Simulation summary

Q: What does r2SCAN give for an O atom (bonded to 3 Ga at 1.85 to 2.03 Å) in amorphous Ga$_2$O$_3$ (quenched, defect-free, sample ID 6) (remark: such values missed their lab check; a learned potential made the glass)?
A: The C_Q(¹⁷O) is 3.84 MHz and the asymmetry parameter of the nuclear quadrupole interaction is 0.74.